formula, space group, case, theory, result
tetragonal MgCdZn₂Te₄, I-42m, "substitutional nitrogen on the tellurium site, in the growth that favours it most", r2SCAN+rVV10 with HSE06 band edges, energy of defect formation with the Fermi level at the gap centre 1.88 eV
cubic MnTiF₆(110) surface, Fm-3m, terminated by 2 F over MnTiF₂, r2SCAN+U, site-projected magnetic moment of the outermost Mn atoms 4.10 Bohr magnetons
reidite (ZrSiO4), I41/a, Si on Zr's site, r2SCAN with HSE06 band edges, zero-phonon line (ZPL) for hole capture at q = -1 4.50 eV; reorganisation energy λ for hole capture by a centre of charge -1 1.57 eV; avg. phonon energy (h⁺ capture at q = -1) 59 meV; lower bound on the HR factor for hole capture at charge -1 26.4; classical NMP hole-capture barrier (initial charge state -1) 1.37 eV; photoluminescence peak energy for radiative recombination of a valence-band hole with the defect in charge state -1 2.93 eV
AgPtF5, C2/c, "(13-1) surface, ending in half a plane of F over F, half a plane of F and F", r2SCAN, surface energy 0.27 J/m^2